[HSE] monoclinic NbRh (No. 11) (remark: doubtful: it includes the strain energy of another functional's geometry): ΔH_f = -0.57 eV per atom
[GGA-PBEsol] rhombohedral Ti4Co3Pd (No. 166): C13 = 135.7 GPa, C33 = 243.3 GPa, C44 = 30.32 GPa, maximum local spin moment = 0.592 μ_B, polycrystalline Poisson's ratio ν (Hill average) = 0.427, isotropic aggregate V_P = 5.361 km s⁻¹
[LDA] triclinic Ag2VAsO6 (No. 2), Pb dopant on an Ag site (3-fold site), 1 in 8: net magnetic moment of the simulation cell (spin only) = 0.973 μ_B, maximum local spin moment = 0.247 μ_B
[LDA] trigonal HfSn3S3Se5 (No. 156), Cl dopant on a S site (site 3 of 3), 1 in 9 (remark: doubtful): net magnetic moment of the simulation cell (spin only) = 0.015 μ_B, maximum local spin moment = 0.001 μ_B
[HSE03] trigonal cadmium(II) iodide (No. 164), sheet, 2 layers: m_e* = 0.44 mₑ
[LC-ωPBE] triclinic Ba4BO7 (No. 1), close pair (remark: doubtful: it includes the strain energy of another functional's geometry): pair interaction energy (negative = attractive) = 5.285 eV
[HSE] trigonal ScIn3Al4N8 (No. 156), Ga dopant on an In site (site 3 of 3), 1 in 9: calculated largest energy gap near the Fermi level = 2.208 eV, calculated HOMO-LUMO gap = 2.208 eV
[HSE] trigonal Ru2BiO6 (No. 162), (11-20) surface plane, 10.4 Å film (remark: doubtful: it includes the strain energy of another functional's geometry): surface formation energy = 0.77 J m⁻²
[rMS-RPBEl] TaWMo2Se8 (Imm2), Sc substituting for Mo, 1 in 4 (remark: doubtful: it includes the strain energy of another functional's geometry): substitution energy = 0.10 eV
[LDA] orthorhombic aluminum orthophosphate (No. 63), Sn dopant on a P site, 1 in 8 (remark: doubtful: it includes the strain energy of another functional's geometry): substitution energy = 6.88 eV
[HSE] Mg4RhCu3 (P4/mmm), neutral H interstitial, 32-atom cell, from the pure elements (remark: doubtful: it includes the strain energy of another functional's geometry): E_form = -0.03 eV
[SG4] Ru2NiAg (Cmmm), Ir substituting for Ru, 1 in 18 (remark: doubtful: it includes the strain energy of another functional's geometry): substitution energy = -0.20 eV
[GAM] orthorhombic ordered Hf0.5Ti0.5Se2 (No. 74), (110) surface plane, 5.2 Å film: conduction band minimum below the vacuum level = 4.62 eV
[r²SCAN] tetragonal Mg2Zn2S3Se (No. 123): C33 = 151.0 GPa, C44 = 56.81 GPa, polycrystalline Poisson's ratio ν (Hill average) = 0.242, isotropic aggregate V_P = 6.056 km s⁻¹, polycrystalline shear wave velocity = 3.535 km s⁻¹, Debye temperature derived from elastic moduli = 448.4 K
[r²SCAN] tetragonal Pt5PdZn4 (No. 123): density of states N(E) averaged over approximately E_F ± 0.2 eV = 0.380 states/eV per atom
[HSE] orthorhombic MgZn4Se4Te (No. 44): unit cell dimension a = 4.134 angstrom, lattice constant b = 4.135 angstrom, length of lattice vector c = 29.16 angstrom, theoretical density = 4.858 g cm⁻³, average nearest-neighbor distance = 2.510 angstrom, shortest interatomic distance d_min = 2.486 angstrom